Simulation summary

| crystal | system | method | remark | ionisation energy minus that of the adsorbate-free film (taken from the bulk valence band edge, mean of both sides) [eV] |
|---|---|---|---|---|
| substrate-free ZrO<sub>2</sub> film with a thickness of 8 cation layers, cut parallel to the (101) plane of the polar Pca21 crystal | polar axis c, with 5 H2O taken up on each face per 37 Å² cell | one-shot HSE06 on r²SCAN+rVV10 orbitals and geometries | not checked against measurements; the bare film is only metastable; it may have no barrier to the lower form; some molecules are loosely bound and turn easily; sensitive to the arrangement of H; only metastable | -0.19 |
| substrate-free HfO<sub>2</sub> film with a thickness of 6 cation layers, cut parallel to the (100) plane of the polar Pca21 crystal | polar axis c, with 1 × (O replaced by NH) on each face per 25 Å² cell | r²SCAN+rVV10 | not checked against measurements; the bare film is only metastable; sensitive to the arrangement of H | -1.11 |
| a free-standing (100) film of 8 cation layers cut from tetragonal (P42/nmc) Hf0.5Zr0.5O2 | indexed on a 3.6 × 3.6 × 5.2 Å cell, Hf and Zr in alternate planes, with 2 H2O taken up on each face per 37 Å² cell | one-shot HSE06 on r²SCAN+rVV10 orbitals and geometries | not checked against measurements; the bare film is only metastable; sensitive to the arrangement of H | -1.62 |